DFT results

Pb3CdSe4 [R-3m], pair: Cd Pb / PET-MAD, in a cluster expansion on structures that the potential relaxed and DFT didn't (remark: not scaled to DFT) / antisite fraction at 1000 K (MLIP cluster expansion scaled to DFT): 75 % / energy of ordering from an MLFF-trained cluster expansion scaled to density functional theory: 6 meV atom⁻¹